Calculated properties

Crystal & Symmetry & Functional & Remark & Result \\
\hline
SrBe$_{2}$F$_{6}$ & P2 & DFT (r2SCAN) & - & calculated direct band gap 8.57 eV \\
ScZrTi2N5 & Cm & DFT (PBEsol) & - & total magnetic moment per atom 0.00 μB per atom \\
PbThF$_{6}$ & I4$_{1}$/a & hybrid DFT (HSE06) & - & calculated direct band gap 6.36 eV \\
Ca$_{3}$Nd$_{2}$Ir$_{3}$O$_{12}$ & P$\bar{6}$2m & DFT (PBE) & 4f moments left out & total magnetic moment per atom 0.03 μB per atom \\
NaAl2F7 & Pmmn & r2SCAN+rVV10 & - & shear modulus of elasticity 30.1 GPa; modulus of elasticity 77.8 GPa \\
Y$_{7}$ScO$_{12}$ & R$\bar{3}$ & hybrid DFT (HSE06) & - & calculated bandgap 5.92 eV \\
SmCu5Sn & Pnma, orthorhombic & DFT (r2SCAN) & - & atomic volume 15.5 Å^3/atom \\
KNiF$_{6}$ & R$\bar{3}$m & r2SCAN+U & - & total magnetic moment per atom 0.62 μB per atom \\